{"formula": "slab model of the orthorhombic Pca21 ZrO2 (011) surface (free-standing, 8 cation layers)", "case": "P along c, adsorption of 2 OH⁻ on the P+ surface and 2 H⁺ on the P− surface per 38 Å²", "xc": "r2SCAN+rVV10", "remark": "not checked against measurements; sensitive to the arrangement of H; the k-mesh can miss a band edge", "bulk-based EA of the positively polarized surface [eV]": 1.48, "electron affinity (EA) based on the bulk conduction band edge, on the face with negative polarisation charge [eV]": 0.92}
{"formula": "slab model of the orthorhombic Pca21 Hf0.5Zr0.5O2 (110) surface (free-standing, 8 cation layers)", "case": "polar c axis, layer-by-layer Hf/Zr ordering, 1 adsorbed HCl per face per 37 Å² surface unit cell", "xc": "one-shot HSE06 on r2SCAN+rVV10 orbitals and geometries", "remark": "not checked against measurements; sensitive to the arrangement of H; the k-mesh can miss a band edge", "bulk-referenced electron affinity (average of the two surfaces) [eV]": 3.04}